Compound	Method	Remark	ETS − EIS, with the adsorbed reactant as initial state [eV]
CH2OH* → CH2* + OH* on N/Ti-terminated TiN(100)	optB88-vdW//rev-vdW-DF2	the same calculation in rev-vdW-DF2 missed its lab check	0.71